DFT results

At the r²SCAN level, LaSc2Ga2N5 in R-3m shows a density of 6.178 g/cm³, a mean distance to the nearest neighbour of 2.243 Å, a lattice constant a of 3.239 Å, a lattice constant c of 38.91 Å and a mean distance from the La site to its 6 nearest neighbours of 2.478 Å.

According to MACE-MPA-0 (machine-learned potential), orthorhombic Sr2AgAuCu2Si4 in C222 has a shear modulus (Hill average) of 40.67 GPa, a Young's modulus (Hill average) of 103.8 GPa, a highest zone-centre vibration of the computed cell of 364.9 cm⁻¹, an energy of mixing from SrAuCuSi2 and SrAgCuSi2 in the I-4m2 structure of -1.519 meV/atom, a Poisson's ratio (Hill average) of 0.275 and a longitudinal speed of sound in a polycrystal of 4.581 km/s.

According to r²SCAN, orthorhombic Mg2CdZnTe2Se2 in Pmm2 has a hole mass (harmonic mean over directions) of 0.388 m_e, a highest zone-centre vibration of the computed cell of 274.1 cm⁻¹ and an energy of mixing from Mg2CdZnTe4 and Mg2CdZnSe4 in the Pmm2 structure of 21.03 meV/atom.

At the MS2 level, TiTaC2 in P4mm shows a density of states within about 0.4 eV of the Fermi level of 0.276 states/eV per atom.

At the SG4 level, SrIrZn2 in R3m (-1.5% biaxial strain in the (0001) plane) shows a volume of 21 Å³ per atom.

At the r²SCAN level, half-Heusler YPtSb shows a formation energy of -1.4 eV per atom.

At the GGA-PBEsol level, orthorhombic MgCuAl in Imma (under an applied pressure of 15 GPa) shows a density of states within about 0.2 eV of the Fermi level of 0.204 states/eV per atom.

At the GGA-PBEsol level, rhombohedral CsNa2LaBr6 in R3 shows a lowest optical phonon at the zone centre (negative if imaginary) of 32.48 cm⁻¹, a mean electronic relative permittivity of 3.054, a long-wavelength refractive index (mean over directions) of 1.748 and a birefringence (extraordinary less ordinary index) of -0.007.

At the evGW0@r2SCAN level, monoclinic Pb3Zn2STe4 in Cm shows a calculated smallest direct gap of 1.335 eV.

At the MACE-MPA-0 (machine-learned potential) level, orthorhombic Ti2Ta in Cmcm (remark: without LO-TO splitting) shows a highest zone-center phonon frequency of 178 cm⁻¹.

At the HISS level, triclinic PCl2Br in P1 shows a calculated band gap of 3.7 eV.

According to PET-OMat-S (machine-learned potential), tetragonal Zr2AuCu in P4/mmm (remark: doubtful: it relaxed to a cell whose proportions differ from the given one's by over 8%) has a volume of 19 Å³ per atom.